{"formula": "SrMg2Zn2", "sg": "C2/m, no. 12", "xc": "r2SCAN", "electrons per atom (filled shells, Zn 3d)": 10, "band centre from the Fermi level (filled shells, Zn 3d) [eV]": -7.44}
{"formula": "TaSbO5", "sg": "P2_1/m, no. 11", "xc": "r2SCAN", "electrons per atom (filled shells, Ta 5d)": 2.3, "band centre from the valence band top (filled shells, Ta 5d) [eV]": -3.71, "electrons per atom (filled shells, Sb 5s)": 0.6, "band centre from the valence band top (filled shells, Sb 5s) [eV]": -7.96, "electrons per atom (filled shells, Sb 5p)": 1.1, "band centre from the valence band top (filled shells, Sb 5p) [eV]": -4.19}